Computed values

C9H12N6OS in #2 | r²SCAN+rVV10 | electrons per atom (filled shells, N 2p): 3.7 | band centre from the valence band top (filled shells, N 2p): -5.29 eV | electrons per atom (filled shells, S 3p): 4.0 | band centre from the valence band top (filled shells, S 3p): -3.24 eV
C8H10K2N2Zn in #15 | r²SCAN+rVV10 | electrons per atom (filled shells, N 2p): 4.4 | band centre from the valence band top (filled shells, N 2p): -3.91 eV | electrons per atom (filled shells, H 1s): 0.5 | band centre from the valence band top (filled shells, H 1s): -6.39 eV
CoBaO2 in #152 | r²SCAN+U | electrons per atom (filled shells, Ba 5p): 5.9 | band centre from the valence band top (filled shells, Ba 5p): -11.93 eV | electrons per atom (filled shells, Co 3d): 7.2 | band centre from the valence band top (filled shells, Co 3d): -3.02 eV | electrons per atom (filled shells, O 2p): 5.3 | band centre from the valence band top (filled shells, O 2p): -2.84 eV
TlFeCl3 (thallium iron trichloride) in #12 | r²SCAN+U+rVV10 | electrons per atom (filled shells, Tl 6s): 2.0 | band centre from the valence band top (filled shells, Tl 6s): -3.37 eV | electrons per atom (filled shells, Tl 6p): 0.7 | electrons per atom (filled shells, Fe 3d): 6.2 | band centre from the valence band top (filled shells, Fe 3d): -3.51 eV | electrons per atom (filled shells, Cl 3p): 5.5
Be4H7Br in Pmn21 | r²SCAN | electrons per atom (filled shells, H 1s): 1.1 | band centre from the valence band top (filled shells, H 1s): -2.79 eV | electrons per atom (filled shells, Br 4p): 5.2 | band centre from the valence band top (filled shells, Br 4p): -1.35 eV
SnMnZnO4 in #74 | r²SCAN+U | electrons per atom (filled shells, Sn 5p): 0.9 | band centre from the valence band top (filled shells, Sn 5p): -5.93 eV | electrons per atom (filled shells, O 2p): 5.2 | band centre from the valence band top (filled shells, O 2p): -4.49 eV
FeNa2S2 in #72 | r²SCAN | electrons per atom (filled shells, Fe 3d): 6.4 | band centre from the valence band top (filled shells, Fe 3d): -2.96 eV | electrons per atom (filled shells, S 3p): 5.1 | band centre from the valence band top (filled shells, S 3p): -3.03 eV
Sc7Co2S2 in Imm2 | r²SCAN | electrons per atom (filled shells, Sc 3d): 1.9 | band centre from the Fermi level (filled shells, Sc 3d): -1.64 eV | electrons per atom (filled shells, Co 3d): 8.0 | band centre from the Fermi level (filled shells, Co 3d): -1.67 eV | electrons per atom (filled shells, S 3p): 4.8 | band centre from the Fermi level (filled shells, S 3p): -5.09 eV
LaMg4Zn2 in P42/mnm | r²SCAN | electrons per atom (filled shells, La 5d): 2.9 | band centre from the Fermi level (filled shells, La 5d): -1.48 eV | electrons per atom (filled shells, La 4f): 0.1 | band centre from the Fermi level (filled shells, La 4f): -1.16 eV | electrons per atom (filled shells, Zn 3d): 10 | band centre from the Fermi level (filled shells, Zn 3d): -7.34 eV
U2PaNa3Te6 in #12 | r²SCAN+rVV10 | electrons per atom (filled shells, Te 5s): 1.7 | band centre from the Fermi level (filled shells, Te 5s): -11.64 eV | electrons per atom (filled shells, Te 5p): 4.6 | band centre from the Fermi level (filled shells, Te 5p): -3.27 eV
IrCo5 in #12 | r²SCAN | electrons per atom (filled shells, Co 3d): 7.7 | band centre from the Fermi level (filled shells, Co 3d): -2.97 eV | electrons per atom (filled shells, Ir 5d): 8.1 | band centre from the Fermi level (filled shells, Ir 5d): -3.63 eV
La2Ni9Zn in Cmmm | r²SCAN | electrons per atom (filled shells, La 5d): 2.6 | band centre from the Fermi level (filled shells, La 5d): -2.86 eV | electrons per atom (filled shells, La 4f): 0.3 | band centre from the Fermi level (filled shells, La 4f): -1.80 eV | electrons per atom (filled shells, Ni 3d): 8.9 | band centre from the Fermi level (filled shells, Ni 3d): -1.78 eV
CaNiFeO(PO4)2 in Pnma | r²SCAN+U | electrons per atom (filled shells, O 2p): 5.1 | band centre from the valence band top (filled shells, O 2p): -2.97 eV
SrCoAsO5H in #19 | r²SCAN+U | electrons per atom (filled shells, Co 3d): 7.2 | band centre from the valence band top (filled shells, Co 3d): -2.38 eV | electrons per atom (filled shells, H 1s): 0.3 | band centre from the valence band top (filled shells, H 1s): -6.71 eV | electrons per atom (filled shells, As 4s): 0.5 | band centre from the valence band top (filled shells, As 4s): -9.18 eV
NiCoLa3 in #12 | r²SCAN | electrons per atom (filled shells, La 5d): 2.4 | band centre from the Fermi level (filled shells, La 5d): -1.63 eV | electrons per atom (filled shells, La 4f): 0.2 | band centre from the Fermi level (filled shells, La 4f): -1.32 eV | electrons per atom (filled shells, Co 3d): 7.9 | band centre from the Fermi level (filled shells, Co 3d): -1.44 eV
Na2PbO3 (sodium plumbate) in #12 | r²SCAN | electrons per atom (filled shells, Pb 6s): 1.0 | band centre from the valence band top (filled shells, Pb 6s): -6.23 eV | electrons per atom (filled shells, Pb 6p): 0.9 | band centre from the valence band top (filled shells, Pb 6p): -2.61 eV | electrons per atom (filled shells, O 2p): 5.0 | band centre from the valence band top (filled shells, O 2p): -1.17 eV
In3MnSc3Ge2 in #189 | r²SCAN | electrons per atom (filled shells, In 5p): 2.4 | band centre from the Fermi level (filled shells, In 5p): -3.54 eV | electrons per atom (filled shells, Ge 4s): 1.3 | band centre from the Fermi level (filled shells, Ge 4s): -9.00 eV | electrons per atom (filled shells, Ge 4p): 3.2 | band centre from the Fermi level (filled shells, Ge 4p): -3.09 eV
C20H8O6 in #109 | r²SCAN+rVV10 | electrons per atom (filled shells, C 2p): 2.6 | band centre from the valence band top (filled shells, C 2p): -4.97 eV | electrons per atom (filled shells, H 1s): 0.7 | band centre from the valence band top (filled shells, H 1s): -5.58 eV | electrons per atom (filled shells, O 2p): 4.5 | band centre from the valence band top (filled shells, O 2p): -3.12 eV
NiY6As2 in #189 | r²SCAN | electrons per atom (filled shells, Y 4d): 2.1 | band centre from the Fermi level (filled shells, Y 4d): -1.84 eV | electrons per atom (filled shells, Ni 3d): 8.8 | band centre from the Fermi level (filled shells, Ni 3d): -2.06 eV | electrons per atom (filled shells, As 4s): 1.5 | band centre from the Fermi level (filled shells, As 4s): -11.28 eV
Zn20Fe2Zr in #227 | r²SCAN | electrons per atom (filled shells, Zr 4d): 4.1 | band centre from the Fermi level (filled shells, Zr 4d): -1.74 eV | electrons per atom (filled shells, Fe 3d): 7.2 | band centre from the Fermi level (filled shells, Fe 3d): -1.98 eV | electrons per atom (filled shells, Zn 3d): 10 | band centre from the Fermi level (filled shells, Zn 3d): -7.61 eV
GaLa2Ca in #63 | r²SCAN | electrons per atom (filled shells, Ga 4p): 2.3 | band centre from the Fermi level (filled shells, Ga 4p): -1.28 eV
PbTl6Cl8 in #148 | r²SCAN+rVV10 | electrons per atom (filled shells, Cl 3p): 5.4 | band centre from the valence band top (filled shells, Cl 3p): -1.81 eV
Bi2MnZr3Sc3 in #189 | r²SCAN | electrons per atom (filled shells, Bi 6s): 1.6 | band centre from the Fermi level (filled shells, Bi 6s): -11.47 eV | electrons per atom (filled shells, Bi 6p): 3.9 | band centre from the Fermi level (filled shells, Bi 6p): -3.11 eV
CuPb2Br5 in #15 | r²SCAN+rVV10 | electrons per atom (filled shells, Pb 6s): 2.0 | band centre from the valence band top (filled shells, Pb 6s): -7.89 eV | electrons per atom (filled shells, Pb 6p): 1.4 | electrons per atom (filled shells, Cu 3d): 9.8 | band centre from the valence band top (filled shells, Cu 3d): -0.67 eV | electrons per atom (filled shells, Br 4p): 5.4